r2SCAN+rVV10 run on W(110)/Ta2O5(100) finished: spacing = 1.62 Å
r2SCAN+rVV10 run on Ga(010)/CaMoO4(001) finished: spacing = 1.91 Å
r2SCAN+rVV10 run on W(110)/LiTaO3(11−20) finished: spacing = 1.43 Å
r2SCAN+rVV10 run on Pt(111)/NaCl(001) finished: spacing = 2.72 Å
r2SCAN+rVV10 run on In(101)/LiYF4(101) finished: spacing = 2.52 Å
r2SCAN+rVV10 run on Ir(001)/Ta2B(101) finished: spacing = 1.69 Å
r2SCAN+rVV10 run on Zr(0001)/B2O3(01−11) finished: spacing = 1.75 Å
r2SCAN+rVV10 run on RuAl(110)/BaSO4(001) finished: spacing = 2.18 Å
r2SCAN+rVV10 run on RuAl(110)/MgCO3(10−14) finished: spacing = 2.27 Å
r2SCAN+rVV10 run on Ni(001) on GeO2(110) (rutile structure) finished: spacing = 1.66 Å
r2SCAN+rVV10 run on Cu(111)/NaCl(001) finished: spacing = 2.90 Å
r2SCAN+rVV10 run on Ti(0001)/IrO2(110) finished: spacing = 0.83 Å